Crystal  Symmetry  experimental value  Functional  Remark  Result
rhombohedral intermetallic TaAl  R-3m, rhombohedral  TaAl (phase not stated): formation enthalpy = -19.2 kcal/mol (298 K)  r²SCAN  -  formation energy per atom -0.29 eV atom⁻¹
Fm-3m Pt(111) on Pbcm PbO(100)  -  -  r2SCAN+rVV10  this method failed a lab check: work of separation  W_sep 1.18 J m-2
hexagonal WSe2(0001)/rhombohedral Al2O3(0001) heterointerface  -  -  r2SCAN+rVV10 with HSE06 band edges  -  hole barrier from WSe2 into Al2O3 2.31 eV; electron barrier from Al2O3 into WSe2 -4.47 eV
tetragonal intermetallic ZrTiW8  P4/m, tetragonal  -  r²SCAN  -  mean atomic volume 16.3 Å³/atom